DFT results

[r2SCAN+SOC] Ca2GaPt2 in P-1, no. 2: density of states within about 0.4 eV of the Fermi level = 0.330 states/eV per atom
[HSE12] GeSi3Sn4 in R3m, no. 160: density of states within about 0.4 eV of the Fermi level = 0.103 states/eV per atom
[hybrid DFT (HSE06)] NbVMo6 in P4/mmm, W substituting for Mo (site 2 of 3), 1 in 24: density of states within about 0.4 eV of the Fermi level = 0.410 states/eV per atom
[optB88-vdW] C2Hf2MoN in Imm2, no. 44: density of states within about 0.4 eV of the Fermi level = 0.359 states/eV per atom
[DFT-PBEsol] Ge3Pd2Sc2 in P21/m, no. 11, neutral antisite germanium on the palladium sublattice (Ge_{Pd}), 28-atom supercell: density of states within about 0.4 eV of the Fermi level = 0.432 states/eV per atom
[hybrid DFT (HSE06)] C2GaMn4Zn in P-6m2, no. 187, neutral antisite manganese on the gallium sublattice (Mn_{Ga}), 32-atom supercell: density of states within about 0.4 eV of the Fermi level = 0.254 states/eV per atom, spin polarisation near the Fermi level = -6.57 %, net spin moment of the cell = 48.09 μB, largest spin moment on one atom = 4.112 μB
[SOGGA] molybdenum phosphide (MoP) in P3m1, no. 156: density of states within about 0.4 eV of the Fermi level = 0.415 states/eV per atom
[DFT-PBEsol] Ba2Au4Ga3Sb in P-4m2: density of states within about 0.4 eV of the Fermi level = 0.501 states/eV per atom